amorphous SiO2 film surface with an areal OH density of 4.1/nm², reaction [C4H10O3P]* + Ru(dmbd)(CO)3 → [C4H10O3P]Ru(dmbd)(CO)2* + CO (Ru(dmbd)(CO)3 = tricarbonyl(2,3-dimethylbutadiene)ruthenium) at a full inhibitor layer of butylphosphonic acid (bound by BuPO3H2 + OH* → PC4H10O3* + H2O; 3.4 per nm²), 10 Pa gas pressure, 1.45 nm² cell; transition-state theory on rev-vdW-DF2//r²SCAN+rVV10 (remark: not checked against measurements; one patch of a glass that a learned potential made; the slab has a lower form; with estimated vibrations); Arrhenius activation energy of the gaseous product's desorption step, 250 °C: 0.21 eV; log10 of the rate coefficient for desorption of the gaseous product in s⁻¹ at 250 °C: 11.2